{"compound": "ZrHf3Si4", "space_group": "Pm", "method": "LDA", "remark": "doubtful: it includes the strain energy of another functional's geometry", "energy per atom referenced to the Cmc21-ordered phase with 40% unlike pairs [meV per atom]": 0.164}
{"compound": "YGa3N4", "space_group": "Pm", "method": "PBE", "cell volume per atom [A^3/atom]": 13}
{"compound": "HfCu2Al", "space_group": "P4mm", "method": "PBE", "remark": "without LO-TO splitting", "top zone-centre optical mode [cm^-1]": 281}
{"compound": "Mg3GeZn2O6", "space_group": "P1", "method": "MACE-MPA-0 (machine-learned potential)", "G_VRH [GPa]": 33.69, "E_VRH [GPa]": 90.23, "isotropic Poisson ratio (VRH)": 0.339, "vL (polycrystal) [km s⁻¹]": 5.832, "transverse sound velocity vt of the polycrystalline aggregate [km s⁻¹]": 2.878, "Debye temperature derived from elastic moduli [K]": 412.7}